Calculated properties

Task: estimate the DFT-r2SCAN result for MgPtAl4 in Cmcm.
Answer: average Bader volume of Mg 6.7 Å³, average Bader volume of Pt 38.0 Å³ and average Bader volume of Al 15.2 Å³

Q: What does DFT-r2SCAN give for Ag2InTeSe4 in I-4m2, #119?
A: The n(Ag 4d) per atom summed over filled states is 9.8, the E_F-referenced center of mass of the occupied Ag 4d partial DOS is -3.91 eV, the n(In 5s) per atom summed over filled states is 1.2, the E_F-referenced center of mass of the occupied In 5s partial DOS is -5.64 eV, the n(In 5p) per atom summed over filled states is 1.5 and the n(Te 5s) per atom summed over filled states is 1.9.

Q: What does r2SCAN+rVV10 shifted to the HSE06 gap give for Mn3Si2Te6 in P-31c?
A: The theoretical absorption onset energy minus bandgap is 0.88 eV, the energy at which direct absorption first reaches 10 per micrometre is 2.26 eV, the optical absorption coefficient for vertical transitions at a wavelength of 589 nm is 2.2 per μm and the theoretical maximum power conversion efficiency of a 0.5 μm thick solar cell from direct absorption is 13.2 %.

Q: What does DFT-r2SCAN give for tin-119 Mössbauer spectra of PdIn8Sn2 in C2/m, #12?
A: The chemical isomer shift of tin relative to SnO2 or CaSnO3 is 2.46 mm/s, the QS(Sn) is 0.42 mm/s, the EFG V_zz (Sn) is 4.42 ×10²¹ V/m² and the η_Q(Sn) is 1.

Task: estimate the DFT-r2SCAN result for MoRhP in Pnma, #62.
Answer: Fermi-level density of states 0.34 per eV per atom

Q: What does r2SCAN+rVV10 give for AuSn2Te in R3m?
A: The electronic density of states N(E_F) with SO coupling is 0.39 per eV per atom.

Task: estimate the DFT-r2SCAN result for La2Ga3Si in P-6m2, #187.
Answer: CIELAB lightness L* 76, CIELAB red-green coordinate a* 1, CIE b* 2 and C* 2

Q: What does r2SCAN+rVV10 give for Ag3AsSe4 in Pmn21?
A: The density ρ is 6.03 g/cc.

Task: estimate the r2SCAN+rVV10 result for KAgSn2Br6 in P1, #1.
Answer: n(K 3p) per atom summed over filled states 6.0, barycentre of the filled part of the K 3p band referenced to the valence band edge E_v -13.00 eV, n(Ag 4d) per atom summed over filled states 9.9, barycentre of the filled part of the Ag 4d band referenced to the valence band edge E_v -2.30 eV, n(Sn 5s) per atom summed over filled states 1.9 and barycentre of the filled part of the Sn 5s band referenced to the valence band edge E_v -5.02 eV

Task: estimate the r2SCAN+rVV10 result for LaPoI in Pmmn, #59.
Answer: energy above the convex hull 72 meV atom⁻¹, E_coh 4.29 eV atom⁻¹, density ρ 5.92 g/cc and formation energy per atom including spin-orbit coupling -1.515 eV atom⁻¹

Q: What does DFT-r2SCAN give for V6ReOs in P4/mmm, #123?
A: The CIELAB lightness L* is 80, the CIELAB red-green coordinate a* is -1, the CIE b* is 3 and the C* is 3.

Task: estimate the r2SCAN+rVV10 result for C13H14Cl2N2Pb in P21/m.
Answer: average Bader volume of N 15.5 Å³, average Bader volume of H 6.5 Å³, average Bader volume of Pb 24.5 Å³, average Bader volume of C 9.8 Å³ and average Bader volume of Cl 35.1 Å³

Q: What does r2SCAN+U give for Ba2LaTi2O7 in I4/mmm, #139?
A: The EFG V_zz (Ba) is -1.34 ×10²¹ V/m², the η_Q(Ba) is 0.61, the Ba quadrupolar coupling magnitude is 7.67 MHz, the maximum barium nuclear quadrupole resonance (NQR) frequency is 4.07 MHz, the EFG V_zz (La) is -0.99 ×10²¹ V/m² and the η_Q(La) is 0.43.

Q: What does DFT-r2SCAN give for Cs3Ga2F9 in P6_3/mmc, #194?
A: The nearest-neighbour Ga–F distance is 1.83 Å and the nearest-neighbour Cs–F distance is 3.04 Å.

Q: What does DFT-r2SCAN give for Cu2Au4Ga in I4/mmm, #139?
A: The interband ε_2 averaged over 800–2500 nm is 39.

Q: What does r2SCAN+rVV10 give for Zn2SnCl6 in C2/c, #15?
A: The volume per atom is 26 Å³/atom.

Q: What does r2SCAN+U give for HgFeF6 in P-1, #2?
A: The conduction-band density-of-states effective mass is 3.9 m_0, the effective conduction band density of states (300 K) is 1.9e+20 per cm³, the energy offset of the next same-spin conduction band is 1.52 eV, the hole eff. mass is 3.0 m_0, the m_dh* is 5.7 m_0 and the N_V (300 K) is 3.5e+20 per cm³.

Q: What does r2SCAN+rVV10 shifted to the HSE06 gap give for Pd(AsF6)2 in P-1, #2?
A: The energy at which direct absorption first reaches 1 per micrometre is 2.97 eV, the theoretical absorption onset energy minus bandgap is 0.00 eV, the energy at which direct absorption first reaches 10 per micrometre is 5.92 eV, the optical absorption coefficient for vertical transitions at a wavelength of 589 nm is 0.00 per μm and the theoretical maximum power conversion efficiency of a 0.5 μm thick solar cell from direct absorption is 3.1 %.

Q: What does DFT-r2SCAN give for BaScSe2F in P4/mmm, #123?
A: The nearest-neighbour Sc–F distance is 2.08 Å, the nearest-neighbour Sc–Se distance is 2.68 Å and the nearest-neighbour Ba–Se distance is 3.39 Å.

Task: estimate the r2SCAN+rVV10 result for Ba3CaLa2Te6 in C2/m.
Answer: C46 16.1 GPa

Task: estimate the DFT-r2SCAN result for Ti2BiAs in P6_3/mmc, #194.
Answer: wavelength of the dip in reflectivity 650 nm and reflectance at the dip 45 %

Task: estimate the DFT-r2SCAN result for Rh3Si4 in Pnma, #62.
Answer: unscreened Drude plasma energy 3.25 eV, lowest bare plasma energy over all polarisations 1.95 eV, energy of the lowest-lying plasmon 20.99 eV, absorptance averaged over the solar spectrum in the opaque limit 55 %, visible light transmittance of a 10 nm film 25 % and width of the energy range where the principal components of Re ε differ in sign 0.04 eV

Q: What does DFT-r2SCAN give for CoCuSn4 in P4/mmm, #123?
A: The nearest-neighbour Co–Sn distance is 2.70 Å and the nearest-neighbour Cu–Sn distance is 2.74 Å.

Q: What does r2SCAN+rVV10 give for K3MnPu2Se6 in C2/m, #12?
A: The Fermi-level density of states is 0.29 per eV per atom.

Q: What does DFT-r2SCAN give for TbFeGe2 in P2_1/m, #11?
A: The nearest-neighbour Fe–Ge distance is 2.30 Å and the nearest-neighbour Tb–Ge distance is 3.06 Å.

Q: What does r2SCAN+rVV10 give for La8P3NTe4 in R-3m?
A: The n(La 5d) per atom summed over filled states is 2.0, the E_F-referenced center of mass of the occupied La 5d partial DOS is -2.81 eV, the n(La 4f) per atom summed over filled states is 0.2, the E_F-referenced center of mass of the occupied La 4f partial DOS is -2.25 eV, the n(P 3p) per atom summed over filled states is 3.7 and the E_F-referenced center of mass of the occupied P 3p partial DOS is -2.59 eV.

Q: What does DFT-r2SCAN give for LaIr2Al9 in I4_1/amd, #141?
A: The n(La 5d) per atom summed over filled states is 2.4, the E_F-referenced center of mass of the occupied La 5d partial DOS is -2.66 eV, the n(La 4f) per atom summed over filled states is 0.2, the E_F-referenced center of mass of the occupied La 4f partial DOS is -1.52 eV, the n(Ir 5d) per atom summed over filled states is 8.2 and the E_F-referenced center of mass of the occupied Ir 5d partial DOS is -3.75 eV.

Task: estimate the DFT-r2SCAN result for MoMn2P12 in C2/c, #15.
Answer: splitting of the top two valence bands 0.00 eV

Task: estimate the DFT-HSE06 result for Rb4Mg3H10 in Cmce, #64.
Answer: theoretical minimum direct band gap 4.59 eV and theoretical E_g (with SOC) 4.47 eV

Task: estimate the DFT-r2SCAN result for LaSc2In2 in P4/mbm, #127.
Answer: modulus of rigidity (G) 38.4 GPa, tensile modulus 95.4 GPa, transverse contraction ratio 0.24, density ρ 6.00 g/cc, bulk modulus of elasticity 61.9 GPa and universal elastic anisotropy (A_U) 0.17

Task: estimate the DFT-r2SCAN result for PrRe4Si2 in Cmmm.
Answer: EFG V_zz (Si) 2.19 ×10²¹ V/m² and η_Q(Si) 0.16

Q: What does r2SCAN+rVV10 give for C18H10F12I2N2 in P-1, #2?
A: The I quadrupolar coupling magnitude is 2163 MHz and the maximum iodine nuclear quadrupole resonance (NQR) frequency is 649 MHz.